| crystal | symmetry | observed | theory | result |
|---|---|---|---|---|
| V3Ti2C5 | R-3m | - | r2SCAN meta-GGA | D_calc 5.48 g/cc; energy relative to competing phases 35 meV/atom; E_coh per atom 6.87 eV/atom; DOS at the Fermi level 0.40 per eV per atom |
| ScYSi2O4N2 | C2/c | - | r2SCAN meta-GGA | D_calc 4.15 g/cc; energy relative to competing phases 6 meV/atom; E_coh per atom 6.71 eV/atom |
| AlInTe2IBr | P3m1 | - | r2SCAN+rVV10 | D_calc 4.66 g/cc; energy relative to competing phases 28 meV/atom; E_coh per atom 3.06 eV/atom |
| Sb2As2Te5S | R3m | - | rev-vdW-DF2 | D_calc 6.07 g/cc; energy relative to competing phases 19 meV/atom |
| wurtzite GaN | P63mc | density = 6.1 g/cm³ (wurtzite, 300 K), cohesive energy = 4.48 eV per atom (printed per chemical bond, four bonds per atom pair) | r2SCAN meta-GGA | D_calc 6.09 g/cc; energy relative to competing phases -625 meV/atom; E_coh per atom 4.44 eV/atom |
| SiC3 | C2/m | - | r2SCAN meta-GGA | D_calc 1.60 g/cc; energy relative to competing phases 807 meV/atom; E_coh per atom 6.22 eV/atom |
| SnPd3O8 | Pmn21 | - | r2SCAN meta-GGA | D_calc 7.20 g/cc; energy relative to competing phases 16 meV/atom; E_coh per atom 3.98 eV/atom |
| As4S3 | P63mc | As4S3 (dimorphite, Pnma): density = 3.6 g/cm³ (calculated from X-ray cell) | r2SCAN+rVV10 | D_calc 3.04 g/cc; E_coh per atom 3.14 eV/atom |